DFT results

formula, space group, case, theory, remark, Hf-177 isotropic HFCC [MHz], ¹⁷⁷Hf anisotropic hyperfine parameter b (A∥ = a + 2b) [MHz]
monoclinic hafnium oxide, P2₁/c, "S–C defect pair (S_O–C_O), charge -1, spin 1/2, on the O site with 4 Hf at a mean 2.20 Å and the O site with 3 Hf at a mean 2.08 Å, about C1 symmetry, nucleus: Hf with 6 O at 2.10 to 2.23 Å, 1 C at 2.20 Å and 1 S at 3.02 Å, 2.2 Å from the atom with the most spin", PBEsol on HSE06 geometries, this charge is never the stable one; the isotropic part lacks core polarization, -3.47, 1.05